Q: What does r2SCAN give for the strontium lanthanum oxide Sr2LaO3 (space group P4/nmm, tetragonal)?
A: The total magnetic moment per atom is 0.00 μ_B/atom.

Task: estimate the r2SCAN result for MnNi3Al2 (space group P4/mmm) (remark: the magnetic order is undecided).
Answer: total magnetic moment per atom 0.00 μ_B/atom

Q: What does r2SCAN give for the indium tungsten oxide InWO3 (space group P2_1/c, monoclinic)?
A: The total magnetic moment per atom is 0.00 μ_B/atom.

Task: estimate the r2SCAN result for the nickel molybdenum nitride Ni3Mo2N4 (space group P2/m, monoclinic).
Answer: total magnetic moment per atom 0.12 μ_B/atom

Task: estimate the optB86b-vdW result for W4Sb2Se11 (space group P3, trigonal).
Answer: total magnetic moment per atom 0.00 μ_B/atom

Task: estimate the r2SCAN result for MnCo3NiAl4 (space group Cmmm).
Answer: total magnetic moment per atom 0.00 μ_B/atom

Task: estimate the r2SCAN result for intermetallic La3Th4Ga3 (space group P-1, triclinic).
Answer: total magnetic moment per atom 0.01 μ_B/atom

Q: What does r2SCAN give for Nb4Mn2FeBe6 (space group R-3m)?
A: The total magnetic moment per atom is 0.00 μ_B/atom.

Q: What does r2SCAN give for sillimanite (Al2SiO5) (space group Pnma)?
A: The total magnetic moment per atom is 0.00 μ_B/atom.

Task: estimate the r2SCAN result for the zirconium tantalum osmium silicide Zr3Ta3OsSi2 (space group P-62m, hexagonal).
Answer: total magnetic moment per atom 0.00 μ_B/atom

Q: What does r2SCAN+U give for the gold zirconium titanium oxide Au2ZrTiO5 (space group Cm, monoclinic)?
A: The total magnetic moment per atom is 0.00 μ_B/atom.

Q: What does r2SCAN give for the tungsten iron silicide WFe6Si (space group P4/mmm, tetragonal)?
A: The total magnetic moment per atom is 1.44 μ_B/atom.